First-principles data

r²SCAN gives La2NiIr4Ge3 (lanthanum nickel iridium germanide) in #115 an electrons per atom (filled shells, Ir 5d) of 8.1, a band centre from the Fermi level (filled shells, Ir 5d) of -2.98 eV, an electrons per atom (filled shells, Ge 4s) of 1.4, a band centre from the Fermi level (filled shells, Ge 4s) of -9.54 eV, an electrons per atom (filled shells, Ge 4p) of 2.8 and a band centre from the Fermi level (filled shells, Ge 4p) of -4.08 eV.
r²SCAN gives the Sr-Pt-Zn compound Sr2Pt2Zn3 in #12 an electrons per atom (filled shells, Pt 5d) of 9.5, a band centre from the Fermi level (filled shells, Pt 5d) of -3.17 eV, an electrons per atom (filled shells, Zn 3d) of 10 and a band centre from the Fermi level (filled shells, Zn 3d) of -7.30 eV.
r²SCAN predicts that Sc6CBi2 in #225 has an electrons per atom (filled shells, Bi 6p) of 3.9 and a band centre from the Fermi level (filled shells, Bi 6p) of -3.79 eV.
r2SCAN+U gives NaNiCo3O8 (sodium nickel cobalt oxide) in #12 an electrons per atom (filled shells, Ni 3d) of 8.0, a band centre from the valence band top (filled shells, Ni 3d) of -3.60 eV, an electrons per atom (filled shells, Co 3d) of 7.0, a band centre from the valence band top (filled shells, Co 3d) of -2.90 eV, an electrons per atom (filled shells, O 2p) of 4.9 and a band centre from the valence band top (filled shells, O 2p) of -2.96 eV.